Calculated properties

At the HLE17 level, ordered Cs<sub>1.5</sub>K<sub>0.5</sub>In<sub>3</sub> (space group I-4m2) shows a theoretical electronic band gap of 0.2 eV. At the optB88-vdW level, the barium strontium copper oxide Ba<sub>3</sub>SrCu<sub>4</sub>O<sub>6</sub> (space group P1) shows a theoretical electronic band gap of 1.8 eV. At the HSE06 level, RbAgO2 (space group Cmcm) shows a theoretical electronic band gap of 2.8 eV. According to HSE06, the (11-20) face of Sr<sub>2</sub>Ag<sub>2</sub>PBi (space group P3m1) (6.9 Å film) has a theoretical electronic band gap of 1.5 eV.